Computed values

At the HSE06 level, a carbon–silicon divacancy (V_C–V_Si) in beta-SiC (3C polytype, charge 0, spin 1, about C3v symmetry, nucleus: Si with 4 C at 1.83 to 1.91 Å, 1.83 Å from the atom with the most spin, mean of 3 alike) (remark: the isotropic part lacks core polarization) shows a smallest-magnitude principal value of the ²⁹Si hyperfine tensor of 12.3 MHz, a middle principal silicon-29 HFC value by magnitude of 12.4 MHz and a largest-magnitude principal value of the ²⁹Si hyperfine tensor of 12.8 MHz.
According to HSE06, the tin–nitrogen complex (Sn_Si–Nᵢ) in Si (charge 0, spin 1/2, about Cs symmetry, nucleus: Si with 1 N at 1.76 Å and 3 Si at 2.33 to 2.44 Å, 3.05 Å from the atom with the most spin) (remark: sensitive to the k-mesh; the isotropic part lacks core polarization) has a smallest-magnitude principal value of the ²⁹Si hyperfine tensor of -42.1 MHz, a middle principal silicon-29 HFC value by magnitude of -42.8 MHz and a largest-magnitude principal value of the ²⁹Si hyperfine tensor of -44.5 MHz.